DFT results

crystal, space group, functional, shear modulus [GPa], Young's modulus [GPa], measured
AgInGeS4, I-4, r²SCAN+rVV10, 17, 45, -
MgZn7O8, P3m1, r2SCAN meta-GGA, 43, 117, -
intermetallic CsPd2Sn, Pmmn, r2SCAN meta-GGA, 12, 32, -
BiScS3, P21/m, r²SCAN+rVV10, 20, 51, -
Ba8Sb4H2O, I4/mmm, r²SCAN+rVV10, 23, 56, -
Co2P2O7, P21/c, r²SCAN+U, 56, 144, -
OsSbTe, P2_1/c, r²SCAN+rVV10, 89, 218, -
strontium europium indium nitride (Sr2Eu2In2N), I4_1/amd, r²SCAN+rVV10, 26, 64, -
Ba3P6O6N8, P-3, r2SCAN meta-GGA, 58, 146, -
strontium lead chloride (SrPb2Cl6), Pnma, r2SCAN meta-GGA, 12, 31, -
intermetallic La2Pd3Cd, Pmc2_1, r2SCAN meta-GGA, 23, 63, -
barium iridium oxide (Ba2Ir3O9), I23, r2SCAN meta-GGA, 46, 118, -
intermetallic ScRuAl, Cmcm, r2SCAN meta-GGA, 56, 147, -
Zr16SiAs15, Im-3m, r2SCAN meta-GGA, 69, 175, -
titanium nitride (Ti5N4), P-3m1, r2SCAN meta-GGA, 148, 371, "TiN0.8 (alloy, Fm-3m): Young's modulus 408 GPa (film, 298 K, approximate composition, 5 um magnetron-sputtered coating on steel, nanoindentation)"
strontium telluride (SrTe2), Pa-3, r²SCAN+rVV10, 7, 20, -